NaCr₃Se₅ (Cmcm), (130) surface plane by r²SCAN -> surface formation energy 0.43 J/m2
MgAl₂Si₂ (P4₂/nmc) by r²SCAN -> V/N 21.4 Å^3/atom
NiFeHfO₅ (P2₁/c) by r2SCAN+U -> V/N 10.3 Å^3/atom
P3N5 (Pna21) by HSE06 -> computed E_g^dir 4.93 eV
TaNb₃Be₄B₄ (P6̄m2) by r²SCAN -> net spin moment 0.00 Bohr magnetons per atom
MgHfMn₂ (P1) by r²SCAN -> formation enthalpy -0.09 eV/atom
Mg(VO)2(PO4)2 (C2/m) by r2SCAN+U -> computed electronic band gap 2.12 eV
Lu₂Y₂FeCo₃C₄ (P4̄m2) by r²SCAN -> maximum local magnetic moment 1.89 Bohr magnetons, magnetisation μ_0M 0.00 T, abs((N_↑ − N_↓)/(N_↑ + N_↓)) at E_F 0.00 %, E(lowest non-FM order) − E(FM) -85 meV per magnetic atom
NbRuWTe6 (P-62c) by r2SCAN+rVV10 (remark: the magnetic order is undecided) -> maximum local magnetic moment 0.47 Bohr magnetons, magnetisation μ_0M 0.00 T, abs((N_↑ − N_↓)/(N_↑ + N_↓)) at E_F 0.00 %, E(lowest non-FM order) − E(FM) -2 meV per magnetic atom
LiZr₂Co₄Pd₂In₃ (Immm) by r²SCAN -> density ρ 8.58 g cm⁻³, decomposition energy (negative if stable) 84 meV/atom, E_coh 4.28 eV/atom, N(E_F) 0.29 per eV per atom
GeTcO4 (P21/c) by HSE06 -> net spin moment 0.00 Bohr magnetons per atom
Zn₃MnVN₄ (P4̄2₁m) by r²SCAN -> net spin moment 0.00 Bohr magnetons per atom
MnRh₃Sb₄ (P2₁/m) by r2SCAN+rVV10 -> net spin moment 0.00 Bohr magnetons per atom
HfMoRu (Pnma) by r²SCAN -> formation enthalpy -0.14 eV/atom
Co5NiPt2 (P4/mmm), double counting: fixed, bands: r2scan, kelvin: 600 by r2SCAN+DMFT at 600 K with a fixed double counting -> magnetic-ion PDOS normalized to the total DOS at the poorer DMFT gap edge (0 when the gap is absent or determined by a wide band) 0.00 %
BaGa₅Si₃ (P2₁/m) by a learned potential, harmonic, on a structure that the potential relaxed and DFT didn't -> wavenumber of the lowest-lying q = 0 optical phonon computed with an ML potential (negative for an unstable mode) 18 cm-1, maximum phonon frequency at Γ from a machine-learned interatomic potential (no NAC) 525 cm-1, lowest phonon frequency at cell-doubling wavevectors from a machine-learning potential (negative if imaginary) 12 cm-1, wavenumber of the largest imaginary mode from a machine-learned force field (written as negative, 0 if absent) 0 cm-1, upper limit of the phonon spectrum predicted by an ML potential 525 cm-1, ⟨ω_ph⟩ (ML potential) 195 cm-1
CuTaO₃ (C2/m) by r²SCAN -> V/N 13.7 Å^3/atom
Y2Ni2O5 (P-1) by r2SCAN+U -> density ρ 5.63 g cm⁻³, decomposition energy (negative if stable) 94 meV/atom
Ba₃BiSnO₄ (Aem2) by r²SCAN -> density ρ 6.82 g cm⁻³, decomposition energy (negative if stable) 66 meV/atom, E_coh 4.78 eV/atom, N(E_F) 0.12 per eV per atom
Na₄PbTi₃(CN₂)₈ (R3̄m), double counting: fixed, bands: pbesol, kelvin: 600 by PBEsol+DMFT at 600 K with a fixed double counting, paramagnetic -> computed paramagnetic-phase band gap from dynamical mean-field theory 0.0 eV, DFT+DMFT mass enhancement factor 2.09, coefficient of the T-linear electronic heat capacity per formula unit in DMFT 60.2 mJ/(mol K²), largest long-lived local moment along one axis in paramagnetic DMFT 0.52 Bohr magnetons, largest equal-time local moment along one axis in DMFT 1.41 Bohr magnetons
MgIrZn₂ (Fm3̄m) by r²SCAN -> shear modulus of elasticity 37 GPa, Young's modulus 102 GPa
Mn₄N₃ (P4/mmm) by r²SCAN -> V/N 10.2 Å^3/atom
NiIr2 (Immm) by r²SCAN -> density ρ 18.81 g cm⁻³, decomposition energy (negative if stable) 7 meV/atom, E_coh 6.31 eV/atom, N(E_F) 1.02 per eV per atom
Hf₂ZrNi₉ (R3̄m) by r²SCAN -> formation enthalpy -0.48 eV/atom
SrCuC (P-1) by r²SCAN -> V/N 18.2 Å^3/atom
KOsO3 (R-3) by r²SCAN -> formation enthalpy -1.41 eV/atom
GeRuO4 (Cmmm) by r²SCAN -> density ρ 6.57 g cm⁻³, decomposition energy (negative if stable) 61 meV/atom, E_coh 5.03 eV/atom
Bi2PdHfSe6 (C2/m) by r2SCAN+rVV10 -> V/N 27.2 Å^3/atom
GaNbO₃ (C2/m) by r²SCAN -> V/N 11.6 Å^3/atom
CaFeC (P4₂/nnm) by r²SCAN -> net spin moment 0.00 Bohr magnetons per atom
Tc₃Mn₃Sn₂ (Amm2) by r²SCAN -> density ρ 9.03 g cm⁻³, decomposition energy (negative if stable) 86 meV/atom, E_coh 4.33 eV/atom, N(E_F) 0.63 per eV per atom
ordered Sn₀.₅Ge₀.₂₅Si₀.₂₅ (P2₁/m) by r²SCAN (remark: without spin-orbit coupling) -> computed electronic band gap 0.00 eV